1. zinc(II) oxide (ZnO) (P6₃mc), temperature: 300, grain: 20: Boltzmann equation in PET-MAD, on a structure that the potential relaxed and DFT didn't share of the lattice thermal conductivity that is tunnelling between modes at 300 K by the Boltzmann equation in a learned potential 0.00 %, share of the heat-carrying phonons' scattering that is by four-phonon collisions at 300 K by the Boltzmann equation in a learned potential 15.0 %, free path beyond which half of the heat is carried at 300 K by the Boltzmann equation in a learned potential 127.1 nm, lattice thermal conductivity along a at 300 K by the Boltzmann equation in a learned potential 49.41 W/(m K), lattice thermal conductivity along b at 300 K by the Boltzmann equation in a learned potential 49.41 W/(m K), lattice thermal conductivity along c at 300 K by the Boltzmann equation in a learned potential 62.43 W/(m K) [experiment: ZnO (wurtzite, P63mc): thermal conductivity = 60 W/(m K) (in the basal plane), thermal conductivity = 69 W/(m K) (along c)]